Calculated properties

At the RPBE on rescaled r2SCAN geometries level, brittle cleavage along a (111) sheet of V solutes occupying Ir lattice sites in cubic iridium in Fm-3m, #225 (1 V per 4 primitive in-plane unit cells (planar density 3.91 × 10¹⁴ cm⁻²), electrically neutral cell, fracture plane between layers initially 2.22 Å apart) (remark: not checked against measurements; may be of another magnetic state) shows a relaxed work of separation (both faces together) of 4.49 J/m².
According to r²SCAN, a pair made of Hf incorporated on the Al sublattice and Ge incorporated on the Al sublattice in aluminum nitride (charge state 0) (remark: such values missed their lab check) has an initial-state N 1s binding-energy shift from the perfect crystal (one atom 2.0 Å from the defect's centre) of -1.20 eV, an initial-state N 1s binding-energy shift from the perfect crystal (one atom 2.2 Å from the defect's centre) of 0.23 eV, an initial-state N 1s binding-energy shift from the perfect crystal (one atom 2.5 Å from the defect's centre) of 0.32 eV, an initial-state N 1s binding-energy shift from the perfect crystal (one atom 2.6 Å from the defect's centre) of 0.32 eV, an initial-state N 1s binding-energy shift from the perfect crystal (mean over 2 atoms 3.0 Å from the defect's centre) of 0.59 eV and an initial-state N 1s binding-energy shift from the perfect crystal (one atom 3.4 Å from the defect's centre) of -0.09 eV.
At the LDA level, Y-doped polar orthorhombic ZrO2 (Pca2₁) with Y on 12.5% of cation sites and charge-compensating vacancies on 3.12% of O sites (single-domain (001) epitaxial film at 0% in-plane biaxial strain, single Zr28Y4O62 SQS, 1 ∥ long axis, 3 ∥ polarization defined relative to the fluorite phase) (remark: not checked against measurements; a more distorted form of the stress-free polar phase is lower) shows an elastic constant C11 of 332 GPa, an elastic constant C22 of 375 GPa, an elastic constant C33 of 386 GPa, an elastic constant C23 of 142 GPa, an elastic constant C13 of 132 GPa and an elastic constant C12 of 157 GPa.
According to RPBE//rev-vdW-DF2, dissociation of adsorbed Al(N(CH3)2)(cyclopentadienyl) into adsorbed Al(N(CH3)2) and adsorbed cyclopentadienyl on the Al-terminated (10-11) surface of Ni2Al3 (remark: this method puts whole depositions too far uphill) has a reaction energy (each species adsorbed separately) of -0.30 eV.
According to r2SCAN ΔSCF on r2SCAN+rVV10 geometries, a Cl atom (bonded to Mo) of intact adsorbed MoO2Cl2 on hydroxylated anatase TiO2(001), with 4.7 terminal OH per nm² (coverage 0.78 per nm²) (remark: not checked against measurements; the real surface's full reconstruction is left out) has a core-level Cl 2p3/2 binding-energy shift (relative to Cl bonded to Mo in gaseous MoO2Cl2) of -1.59 eV, an initial-state part of the Cl 2p3/2 shift (relative to Cl bonded to Mo in gaseous MoO2Cl2) of -0.20 eV and a final-state (screening) part of the Cl 2p3/2 shift (relative to Cl bonded to Mo in gaseous MoO2Cl2) of -1.39 eV.
At the r2SCAN+rVV10 level, Pt_1 on clean NiAl(110) (remark: this method missed its lab check on barriers) shows a hopping diffusion barrier in the easiest direction of 0.549 eV.
At the ωB97M-V/SMD//B3LYP-D4 level, Si-O bond cleavage in Si(CH2CH2CF3)(OH)2-OSiH3 by HF2⁻ in water (cluster model of a low-k film or silane monolayer) (3 added explicit waters, c(etchant) = 1 mol/L, along the associative path) (remark: this method missed its lab check) shows a Gibbs energy of the reactant complex relative to the separated reactants (25 °C) of 23.1 kJ/mol, a Gibbs energy of the first transition state relative to the separated reactants (Si-F forms, 25 °C) of 52.2 kJ/mol, a Gibbs energy of the intermediate relative to the separated reactants (adduct, 25 °C) of 45.3 kJ/mol, a Gibbs energy of the second transition state relative to the separated reactants (Si-O breaks and H transfer, 25 °C) of 48.5 kJ/mol and a Gibbs energy of the product complex relative to the separated reactants (25 °C) of 14.4 kJ/mol.
According to rev-vdW-DF2//r2SCAN+rVV10, the reaction Zr(SCH3)2* + CH3SH(g) → Zr(SCH3)3* + H* (on O) at a top Zr atom (originally bonded to 6 O) on bare monoclinic ZrO2(-111) (1.33 nm² cell) (remark: not checked against measurements; a state may be metastable) has a reaction energy of the ligand's uptake of 0.25 eV.
According to PBEsol, Si at the Σ7 (321)[-111] symmetric tilt grain boundary in bcc W (one solute atom per 0.94 nm²) (remark: the same calculation in r2SCAN missed its lab check) has a segregation energy from a substitutional site in bulk W (negative if bound) (most stable site) of -1.21 eV.
According to r²SCAN, the 13 O atoms (those within 4 Å of the defect) at interstitial H (charge -1; as H on metal; nearest metals Zn at 1.8 Å, In at 1.9 Å, Ga at 2.9 Å, Zn at 2.9 Å and In at 3.1 Å) in a-InGaZnO (In:Ga:Zn = 1:4:1) (remark: not checked against measurements; a learned potential made the glass; usually not the lowest form at this charge; without the cell's charged background, about 0.2 eV higher per unit of positive charge) has a mean initial-state O 1s binding-energy shift (relative to the same atoms without the defect) of -0.14 eV.
At the HSE06 on r2SCAN+rVV10 geometries level, wurtzite ZnO with Y on 12.5% of the cation sites and compensating vacancies on 6.25% of the cation sites (stress-free, one quasi-random Zn39Y6O48 cell, lowest unconstrained path found for polarization reversal in 48 formula units) (remark: not checked against measurements) shows a switching barrier of 54.7 meV per formula unit.
At the r2SCAN molecular dynamics level, the recoil ejection of H from the surface of hydroxylated monoclinic-HfO2(-111) carrying 2.3 terminal and 2.3 bridging OH/nm² (1.31 nm² slab at 0 K, outermost H launched along the outward normal, 1 bond to substrate O) (remark: not checked against measurements) shows an outward kinetic energy left to the H once it has escaped (estimated after a recoil of 5.892 eV) of 0.17 eV and an outward kinetic energy left to the H once it has escaped (estimated after a recoil of 7.362 eV) of 1.86 eV.
At the LAK on r2SCAN geometries level, an O atom (bonded to 3 In and 1 Zn; 3.93 Å from the defect) at interstitial H (charge -1; as a hydroxyl; nearest metals Zn at 2.4 Å, In at 2.6 Å, In at 2.7 Å, In at 3.0 Å and In at 3.3 Å) in a-InGaZnO (In:Ga:Zn = 4:1:1) (remark: such values missed their lab check; a learned potential made the glass; metals trap two of the electrons, and in HSE06 such forms are almost never as stable as charge +1; includes a lasting rearrangement of the glass) shows a quadrupole coupling C_Q of ¹⁷O of 3.23 MHz.
According to PBEsol ΔSCF on r2SCAN geometries, Sb incorporated on the Al sublattice in rhombohedral lanthanum aluminate (charge 0, atom: O with 1 Al at 1.88 Å, 1 Sb at 2.08 Å and 4 La at 2.50 to 3.02 Å, 2.1 Å from the defect) (remark: such values missed their lab check) has a core-level O 1s binding-energy shift (relative to the perfect crystal) of 0.03 eV.
According to r2SCAN+rVV10 on rescaled rev-vdW-DF2 geometries, subsurface interstitial F under the Ni-terminated δ-Ni2Si(100) surface (axes b < a < c, the most weakly bound atom of an adsorbed layer of 5.7 F atoms/nm² (3 per cell), with the others left on the surface, most stable site up to 2.15 Å deep) (remark: the same calculation in rev-vdW-DF2 missed its lab check on pure metals) has an energy relative to F on the surface of 3.06 eV.
According to LAK on r2SCAN geometries, InSb (space group F-43m) doped with 9.0×10²⁰ cm⁻³ Be occupying 6.25% of the In sublattice (without spin-orbit coupling, r2SCAN+rVV10 cell size and shape kept as before doping, periodically spaced neutral dopants) (remark: not checked against measurements) has a Fermi level below the valence band edge of 0.296 eV and a Fermi level below the conduction band edge of 0.669 eV.